BaCo2As2 [I4/mmm], (101) surface, 3.7 Å film by DFT-r2SCAN (remark: doubtful: it includes the strain energy of another functional's geometry) → E_surf 0.95 J/m2
NiGdSi(100) surface [P4/nmm], 10.1 Å slab by PET-OMat-S (machine-learned potential) → E_surf 1.11 J/m2
Pd2CaAs2(100) surface [I4/mmm], 8.6 Å slab by DFT-PBEsol → E_surf 0.93 J/m2
TlMg2Ba(110) surface [Fm-3m], 10.8 Å slab by DFT-r2SCAN (remark: doubtful: it includes the strain energy of another functional's geometry) → E_surf 0.24 J/m2
WTaSi4(010) surface [Cmmm], 16.0 Å slab by optB86b-vdW (remark: doubtful: it includes the strain energy of another functional's geometry) → E_surf 2.48 J/m2
ordered Ga0.5Al0.5P(11-20) surface [P3m1], 7.7 Å slab by PET-MAD-S 1.6+D3(BJ) (machine-learned potential) → E_surf 1.02 J/m2
LiRbS(100) surface [P4/nmm], 13.1 Å slab by DFT-PBEsol → E_surf 0.41 J/m2
CSi3 [R3m], (11-20) surface, 5.1 Å film by Tersoff (force field) → E_surf 1.11 J/m2